Simulation summary

crystal; symmetry; system; theory; remark; result
W(OH)F5···SiF(OSiH3)3 product complex formed from WF6 and Si(OH)(OSiH3)3 in the gas phase; -; "singlet; second reactant: a molecular model of a lone silanol; surface modeled: silica"; r2SCAN-D4//ωB97X-D3(BJ); not checked against measurements; enthalpy at 298 K relative to the separated reactants -64.1 kJ/mol
vanadium disilicide (VSi2); P6222, no. 180; C40 crystal, shear plane (0001), shear direction [-12-10], cell otherwise free to relax; DFT (r2SCAN); -; "strain normal to the plane (at 1.4% shear strain) 0.0 %; strain normal to the plane (at 3.5% shear strain) 0.1 %; strain normal to the plane (at 7% shear strain) 0.2 %; strain normal to the plane (at 10.5% shear strain) 0.5 %; strain normal to the plane (at 14% shear strain) 0.8 %; strain normal to the plane (at 17.5% shear strain) 1.4 %"
baddeleyite (zirconium(IV) oxide); -; Sc–N defect pair (Sc(Zr)–N(O)), charge +1, spin 1/2, on the O site with 3 Zr at a mean 2.09 Å, about C1 symmetry, nucleus: Zr with 7 O at 2.04 to 2.29 Å, 3.11 Å from the atom with the most spin; DD-PBE0 on HSE06 geometries; the isotropic part lacks core polarization; axial ⁹¹Zr hyperfine coupling b (A∥ = a + 2b) -2.92 MHz
reaction SiHCl3* → SiHCl2* + Cl* on Si-terminated Mo3Si(110) precovered with 3.7 PF3 per nm²; -; in-plane cell area 1.35 nm²; rev-vdW-DF2; "this method missed its lab check on clean surfaces' barriers; a lower path, on which other bonds change too, may exist; any barrier to entering the layer is left out"; energy of the transition state relative to the gas-phase reactant 0.11 eV
In-Ga-Zn oxide (amorphous, 1:1:2 metal atomic ratio); -; "Zn atom (bonded to 4 O; 2.72 Å from the defect) at interstitial H (charge +1; as a hydroxyl; nearest metals Ga at 2.5 Å, In at 2.7 Å, Zn at 2.7 Å, Zn at 2.7 Å and Zn at 2.9 Å)"; HSE06 on r2SCAN geometries; "such values missed their lab check; a learned potential made the glass"; quadrupole coupling C_Q of ⁶⁷Zn 10.4 MHz
non-crystalline In-Zn oxide of metal composition In:Zn = 1:3; -; "Zn atom (bonded to 4 O; 2.47 Å from the defect) at interstitial H (charge +1; as a hydroxyl; nearest metals Zn at 2.4 Å, Zn at 2.4 Å, Zn at 2.5 Å, Zn at 2.5 Å and In at 3.0 Å)"; HSE06 on r2SCAN geometries; "such values missed their lab check; a learned potential made the glass; includes a lasting rearrangement of the glass"; quadrupole coupling C_Q of ⁶⁷Zn 33.4 MHz
gas-phase dissociation Ge(vinyl)3 → Ge(vinyl)2 + C2H3; -; -; CCSD(T)//ωB97X-D3(BJ); not checked against measurements; bond dissociation energy at 0 K 2.34 eV
amorphous Si2N2O with 1.7 NH2/nm², 3.4 OH/nm² and 3.4 NH/nm², after uptake of 0.8 HF/nm²; -; surface area of 1.18 nm² per cell; r2SCAN+rVV10; "a rebuilt layer, which a real surface needn't reach; one patch of a glass that a learned potential made; the starting surface has a lower form"; "highest occupied level of the slab's upper half (relative to vacuum) -6.06 eV; lowest unoccupied level of the slab's upper half (relative to vacuum) -1.12 eV"
In-Ga-Zn oxide (amorphous, 5:1:3 metal atomic ratio); -; hydroxyl's O at interstitial H (charge +1); r2SCAN with half a core hole; "such values missed their lab check; a learned potential made the glass; some sites aren't minima in HSE06; some sites include a lasting rearrangement of the glass"; "shift of the centroid of the O K-edge absorption (relative to the same atom without the defect, mean over 25 sites) 1.48 eV; shift of the centroid of the O K-edge absorption (relative to the same atom without the defect, lowest of 25 sites) 0.78 eV; shift of the centroid of the O K-edge absorption (relative to the same atom without the defect, highest of 25 sites) 1.99 eV; scatter (1σ) of the shift of the centroid of the O K-edge absorption (over 25 sites) 0.24 eV; shift of the centroid of the O K-edge absorption (relative to the same atom without the defect, mean over the 8 sites where it's bonded to 2 In and 1 Zn) 1.28 eV; shift of the centroid of the O K-edge absorption (relative to the same atom without the defect, mean over the 7 sites where it's bonded to 3 In) 1.59 eV"
product complex of the gas-phase ligand exchange Ga(CH3)3 + Al(N(CH3)2)3 → Ga(N(CH3)2)(CH3)2 + Al(N(CH3)2)2(CH3); -; spin-zero state; ωB97X-D3(BJ); -; "Al-C distance (bond that the reaction forms) 1.97 Å; Al-C Mayer bond order (bond that the reaction forms) 1.20"
ZrSiO4; I41/amd; Pb on Si's site; DD-RSH-CAM; this charge state isn't settled; "distance from the Pb atom to its nearest neighbour, O (charge -2) 2.17 Å; displacement of the Pb atom from the lattice site (charge -2) 0.67 Å"
β-gallium sesquioxide; C2/m, no. 12; Sn–Be defect pair (Sn(Ga)–Be(Ga)), charge +1, spin 1/2, on the Ga site with 4 O at a mean 1.84 Å and the Ga site with 6 O at a mean 2.00 Å, about Cs symmetry, nucleus: Be with 3 O at 1.59 to 1.67 Å, part of the defect, 1.95 Å from the atom with the most spin; PBEsol on HSE06 geometries; -; "isotropic ⁹Be hyperfine coupling a 2.40 MHz; axial ⁹Be hyperfine coupling b (A∥ = a + 2b) -0.66 MHz; quadrupole coupling eQVzz/h of ⁹Be 1.03 MHz; net spin on the atom (in its Voronoi cell) -0.007 electrons"
polar orthorhombic (Pca21) Hf0.5Zr0.5O2 with uncompensated vacancies on 3.12% of the O sites; -; (001) film at -2% biaxial strain, one quasi-random Hf16Zr16O62 cell, uniform polarization reversal with the polar and spacer layers swapping roles; DFT-LDA; "the same calculation in r2SCAN+rVV10 missed its lab check; real films switch at far lower fields"; "intrinsic coercive field from the path's steepest slope (forward) 14.2 MV/cm; intrinsic coercive field from the path's steepest slope (backward) 11.1 MV/cm"
amorphous Ga-Zn oxide (Ga:Zn = 5:1); -; "Ga atom (with a share of the trapped electrons; neighbours O at 1.92, 1.94 and 1.97 Å; nearest metal Ga at 2.48 Å; 1.56 Å from the defect) at an O vacancy with one H 2.9 Å away (charge -1; as H on metal; the missing O was bonded to 3 Ga; the metals nearest to the vacant site are Ga at 1.6 Å, Ga at 1.6 Å, Ga at 2.1 Å, Ga at 3.4 Å and Ga at 3.4 Å)"; LAK ΔSCF on r2SCAN geometries; "not checked against measurements; a learned potential made the glass; metals trap two of the electrons; without the cell's charged background, about 0.2 eV higher per unit of positive charge"; core-level Ga 2p binding-energy shift (relative to its element's mean in the defect-free film) -0.58 eV
Rh(MeCp)(chd) adsorbed on Rh(211) precovered with 7.3 CO per nm²; -; 1.78 nm² cell, chd: 1,3-cyclohexadiene; rev-vdW-DF2; "this method missed its lab check on clean surfaces; an adsorbate's ring lies on the surface, and has nearly left its metal"; change in adsorption energy from the clean surface (positive if weaker) 0.76 eV
Al2O3/GaAs(001) stack (Ga-terminated substrate); -; "Ga atom (bonded to 1 O at 1.86 Å, 1 Cl at 2.22 Å and 2 As at 2.41 to 2.42 Å; bonded to the added Cl; 0.8 Å into the GaAs from the interface) at a Ga dangling bond (backed by two As and one O) with added Cl (charge 0; 0.2 Å into the GaAs from the interface) in a stack"; PBEsol ΔSCF on HSE06 geometries; "atoms' shifts narrowly missed their lab check; one small model of the interface"; "core-level Ga 2p binding-energy shift (relative to the mean line inside the GaAs without the defect) 0.41 eV; initial-state part of the Ga 2p shift (relative to the mean line inside the GaAs without the defect) -0.07 eV; final-state (screening) part of the Ga 2p shift (relative to the mean line inside the GaAs without the defect) 0.48 eV"
non-crystalline Ga-Zn oxide of metal composition Ga:Zn = 1:1; -; "O atom (bonded to 2 Ga and 2 Zn; 3.10 Å from the defect) at an O vacancy holding two H (charge +2; as one H on metal and a hydroxyl; the missing O was bonded to 2 Ga and 1 Zn; nearest metals Ga at 1.7 Å, Ga at 1.9 Å, Zn at 2.3 Å, Zn at 2.7 Å and Ga at 3.4 Å)"; DFT (r2SCAN); "not checked against measurements; a learned potential made the glass; without the cell's charged background, about 0.2 eV higher per unit of positive charge; with the core hole its sign may differ"; "initial-state O 1s binding-energy shift (relative to its element's mean in the defect-free film) 0.59 eV; initial-state O 1s binding-energy shift (relative to the same atom without the defect) 0.10 eV"
hafnium zirconate (HfZrO4); Pc, no. 7; vacancy–Sc defect pair (v(O)–Sc(Hf)), 2Hf+1Zr-coordinated O site (mean 2.11 Å), net spin polarization 0 μB in the +1 charge state and 1 μB in the 0 charge state; DD-r2SCAN; such values missed their lab check; "vertical emission energy if radiative (electron capture at charge +1) 0.80 eV; vertical photoionization energy (electron release from charge 0) 3.08 eV"
non-crystalline In-Zn oxide of metal composition In:Zn = 2:1; -; "In atom (bonded to 5 O; 2.98 Å from the defect) at interstitial H (charge -1; as H on metal; nearest metals In at 1.9 Å, In at 2.0 Å, In at 2.2 Å, In at 3.0 Å and Zn at 3.3 Å)"; HSE06 on r2SCAN geometries; "such values missed their lab check, which had only other elements; a learned potential made the glass; usually not the lowest form at this charge; includes a lasting rearrangement of the glass"; quadrupole coupling C_Q of ¹¹⁵In 340 MHz
bare Pt(111) slab; -; "surface Pt atom (bonded to 9 Pt, and to Cl of the adsorbate; level with the adsorbate-free surface's top heavy atom; one of 6 alike) beside the adsorbed product of the step SiH2Cl* → SiH2* + Cl* (earlier: SiH2Cl2 dissociates at its bond to Cl), adsorbed at an areal density of 0.94/nm²"; PBEsol ΔSCF on r2SCAN+rVV10 geometries; "its lab check passed, but had no case like this; the program warned about the relaxation's electronic state; the product may have lower forms"; "core-level Pt 4f7/2 binding energy (from the Fermi level, calibrated to one measured line) 70.95 eV; core-level Pt 4f7/2 binding-energy shift (relative to the substrate's own line) -0.11 eV"
rutile (titanium(IV) oxide); -; F–F defect pair (F(O)–F(O)), charge +1, spin 1/2, about C1 symmetry, nucleus: F with 3 Ti at 2.12 to 2.14 Å, part of the defect, 6.78 Å from the atom with the most spin; hybrid DFT (HSE06); this charge is never the stable one; net spin on the atom (in its Voronoi cell) 0.000 electrons
AlN(10-10), with one OH on each top Al and one H on each top N; -; band of the torsion of OH bonded to Al (one mode per cell) at the reacting site after the step O-H* + SiMe3(NMe2) → O-SiMe3* + HNMe2, 0.9 nm² cell; DFT (PBEsol); "the product may have lower forms; less sure, as it couples to atoms that were held"; harmonic wavenumber 629 cm-1
gaseous Nb(SiMe3)Cl4; -; name: tetrachloro(trimethylsilyl)niobium; ωB97M-V//ωB97X-D3(BJ); not checked against measurements; "vertical ionization energy 8.85 eV; adiabatic ionization energy (the cation is rearranged) 6.61 eV; vertical electron affinity 2.24 eV; adiabatic electron affinity 2.77 eV; anion vertical detachment energy 3.15 eV"
zinc blende gallium monophosphide; -; Ni dopant on a Ga site (Ni(Ga)), lowest formation energy configuration for each q; hybrid DFT (HSE06); not checked against measurements; "relaxation volume (charge -2, Fermi level at the valence band top) -5.5 Å³; relaxation volume (charge -2, Fermi level at the conduction band bottom) 0.9 Å³; slope of the formation energy with tensile biaxial strain in the (001) plane (charge -2, Fermi level at the valence band top) 34 meV/%; slope of the formation energy with tensile strain under uniaxial stress along [110] (charge -2, Fermi level at the valence band top, minimum over orientations) 6 meV/%; slope of the formation energy with tensile strain under uniaxial stress along [110] (charge -2, Fermi level at the valence band top, maximum over orientations) 28 meV/%"
rock salt GaN with Li on 8.33% of the cation sites and Si on 16.7% of the cation sites; -; stress-free, one quasi-random Ga36Si8Li4N48 cell; DFT (r2SCAN); not checked against measurements; lattice constant a 4.183 Å
monoclinic hafnium(IV) oxide; -; Cu–Zr defect pair (Cu(i)–Zr(Hf)), q = +2, S = 1/2, approximately C1 symmetry; PBEsol on HSE06 geometries; -; "net spin on all the Cu atoms 0.51 electrons; net spin on all the Hf atoms -0.01 electrons; net spin on all the O atoms 0.49 electrons; net spin on all the Zr atoms 0.00 electrons"
added Ir atom in a-SrTiO3; -; net charge +3, Fermi energy at midgap, cell average over ground-state sites; DD-PBE0 on r2SCAN geometries; "not checked against measurements; a learned potential made the glass"; solution energy (against a free Ir atom) -4.26 eV
Re; P63/mmc; free-standing 1.05 nm diameter [10-10] nanowire, 28 atoms per repeat; DFT (r2SCAN); "this method missed its lab check on elements' work functions; magnetic here, unlike the bulk, perhaps spuriously"; work function 4.50 eV
amorphous Ta2O5 with 4.7 OH/nm²; -; "reaction O-Zr(NMe2)3* + H2O → O-Zr(NMe2)2(OH)* + HNMe2 (co-reactant's ligand exchange; following O-H* + Zr(NMe2)4 → O-Zr(NMe2)3* + HNMe2; the grafted Zr is bonded to two O and one OH of the surface), A = 1.27 nm² per surface cell"; RPBE//r2SCAN+rVV10; "r2SCAN+rVV10 missed its lab check on barriers; a higher saddle may lie on the way; one patch of a glass that a learned potential made; other bonds change too; the reference surface relaxed to a lower form; the starting fragment isn't quite the equation's"; "reverse barrier (from the adsorbed products) 1.51 eV; overall barrier (largest rise from any state to a later one, desorption included) 0.95 eV"
capacitor stack at 0 V (film: wurtzite Al0.67Sc0.33N (0001), both electrodes: Ru (0001)); -; 8 cation planes thick, ordered alloy with zigzag chains of the rarer cation, hcp Ru strained to fit the film, abrupt single-domain model, with 1/3 N removed for each outermost cation at its top interface, at the top electrode; RPBE on r2SCAN+rVV10 geometries; "the same calculation in r2SCAN+rVV10 missed its lab check; includes any change in the interface's bonding"; change in the electron barrier on polarization switching (pointing away from the electrode minus toward it) 0.45 eV
RuTi; Pm-3m, no. 221; K in solid solution, Δμi ≤ 0 and vacancy E_f ≥ 0 as the only bounds on the rich limits, no limits from other compounds; DFT (r2SCAN); this method missed its lab check; "equilibrium activation energy of diffusion by Ru vacancies, from its most stable site (Ru-rich) 9.10 eV; equilibrium activation energy of diffusion by Ru vacancies, from its most stable site (Ti-rich) 4.73 eV"
Si(100)-(2×1) with two H atoms per dimer, one at each end; -; "N atom (in C5H12CuNO; bonded to 3 C and Cu) of the adsorbed product of the step Si-H* + Cu(dmap)2 → Si-Cu(dmap)* + Hdmap (dmap = 1-dimethylamino-2-propoxo), adsorbed at an areal density of 0.85/nm²"; HSE06 ΔSCF on r2SCAN+rVV10 geometries; "not checked against measurements; the product may have lower forms"; core-level N 1s binding-energy shift (relative to N bonded to 3 H in gaseous NH3) -0.85 eV